Calculated properties

When Zr2VTiSi4 [Pm, #6] is calculated with HSE06 hybrid DFT (remark: doubtful: it includes the strain energy of another functional's geometry), the formation energy from the elements is -0.76 eV per atom.

When Ba4SeS2Te [Pmmm, #47] is calculated with r2SCAN meta-GGA, the formation energy from the elements is -2.30 eV per atom.